Task: estimate the rev-vdW-DF2 result for MoO$_2$F$_2$ on F-precovered Mo(110) (10.7 F/nm²) (1.12 nm² cell) (remark: the layer rearranges into a higher form than its reference, and a lower one may exist; the layer has a lower arrangement that the search missed).
Answer: shortest bond from adsorbate Mo to surface Mo 2.68 Å, shortest bond from adsorbate O to surface Mo 2.04 Å, Mo-F bond length within the adsorbate 1.87 Å and longest Mo-O bond length within the adsorbate 2.12 Å